Computed values

crystal & system & theory & remark & result \\
\hline
second transition state in the aqueous cleavage of the Ge-H bond of Ge(SiH3)2(OH)-H (a cluster model of SiGe) by HF & 3 further explicit waters, etchant at 1 mol/L, associative path; at this point: Ge-H breaks and 4 H transfers & ωB97M-V/SMD//B3LYP-D4 & - & Ge-H Wiberg bond order (bond to the leaving group) 0.43; intrinsic atomic orbital charge on the central Ge 0.75 e; intrinsic atomic orbital charge on the leaving H -0.29 e \\
aqueous GeH(SiH3)F-H & before any attack on the bond shown by the dash & ωB97M-V/SMD//B3LYP-D4 & - & Ge-H Wiberg bond order (bond to the leaving group) 0.94; intrinsic atomic orbital charge on the central Ge 0.73 e; intrinsic atomic orbital charge on the leaving H -0.09 e; HOMO energy -10.237 eV; LUMO energy (may be a diffuse state) 0.957 eV \\
first transition state in the aqueous oxidation of the Ge-H bond of Ge(GeH3)(OH)2-H (a cluster model of germanium) by HO2⁻ & 3 further explicit waters, etchant at 1 mol/L, multistep oxidation; at this point: Ge-O forms and H transfer & ωB97M-V/SMD//B3LYP-D4 & - & Ge-H Wiberg bond order (bond to the leaving group) 0.89; intrinsic atomic orbital charge on the central Ge 1.03 e; intrinsic atomic orbital charge on the leaving H -0.12 e; Ge-O Wiberg bond order (forming bond) 0.11 \\
transition state in the aqueous oxidation of the Ge-H bond of GeH(GeH3)2-H (a cluster model of germanium) by HO2⁻ & no further explicit waters, etchant at 1 mol/L, one-step oxidation; at this point: Ge-O forms, H-O forms, Ge-H breaks and O-O breaks & ωB97M-V/SMD//B3LYP-D4 & probably too high, as this functional overestimates saddles with a long O-O bond & Ge-H Wiberg bond order (bond to the leaving group) 0.60; intrinsic atomic orbital charge on the central Ge 0.11 e; intrinsic atomic orbital charge on the leaving H 0.11 e; Ge-O Wiberg bond order (forming bond) 0.21 \\
first intermediate in the aqueous cleavage of the Ge-H bond of GeH(SiH3)(OH)-H (a cluster model of SiGe) by OH⁻ & 3 further explicit waters, etchant at 1 mol/L, associative path; at this point: adduct & ωB97M-V/SMD//B3LYP-D4 & - & Ge-H Wiberg bond order (bond to the leaving group) 0.93; intrinsic atomic orbital charge on the central Ge 0.65 e; intrinsic atomic orbital charge on the leaving H -0.12 e \\